Calculated properties

| Crystal | System | Theory | Remark | Result |
|---|---|---|---|---|
| Hf(OEt)4 adsorbed on Mo(110), with half a layer of O in threefold hollows (2×1) | associative (non-dissociative) adsorption at 0.55 nm⁻² | rev-vdW-DF2 | - | shortest Hf-O bond length between adsorbate and surface 2.21 Å |
| HfCp2Cl2 adsorbed on Ru(0001), with a quarter layer of O in hcp hollows (2×2) | associative (non-dissociative) adsorption at 0.99 nm⁻² | rev-vdW-DF2 | - | shortest Hf-O bond length between adsorbate and surface 2.15 Å |
| Hf(OiPr)4 adsorbed on W(110), with half a layer of O in threefold hollows (2×1) | associative (non-dissociative) adsorption at 0.59 nm⁻² | vdW-DF2 | - | shortest Hf-O bond length between adsorbate and surface 2.26 Å |
| Hf(NEtMe)4 adsorbed on bare β-Ga2O3(010) | associative (non-dissociative) adsorption at 0.49 nm⁻² | r2SCAN+rVV10 | partly dissociated, with a bond stretched by over 18%; the surface is metastable, as it has a lower form; a bond of the surface opens | shortest Hf-O bond length between adsorbate and surface 2.06 Å; shortest N-Ga bond length between adsorbate and surface 1.95 Å; maximum adsorption-induced Hf–N bond length change 0.546 Å; maximum adsorption-induced C–N bond length change 0.062 Å; maximum adsorption-induced C–H bond length change -0.019 Å |